crystal & system & method & result \\
\hline
single gas-phase pair of neutral Ge and Hg atoms & most stable electronic state found within the spin-unrestricted approach & scalar-relativistic r2SCAN & excess of α over β electrons at an interatomic distance of 0.4 Å 0.00; excess of α over β electrons at an interatomic distance of 0.45 Å 0.00; excess of α over β electrons at an interatomic distance of 0.5 Å 0.00; excess of α over β electrons at an interatomic distance of 0.6 Å 0.00; excess of α over β electrons at an interatomic distance of 0.7 Å 0.00; excess of α over β electrons at an interatomic distance of 0.8 Å 0.00 \\
single gas-phase pair of neutral Ti and Kr atoms & most stable electronic state found within the spin-unrestricted approach & scalar-relativistic r2SCAN & excess of α over β electrons at an interatomic distance of 0.6 Å 0.00; excess of α over β electrons at an interatomic distance of 0.7 Å 2; excess of α over β electrons at an interatomic distance of 0.8 Å 2; excess of α over β electrons at an interatomic distance of 0.9 Å 2; excess of α over β electrons at an interatomic distance of 1 Å 4; excess of α over β electrons at an interatomic distance of 1.1 Å 6 \\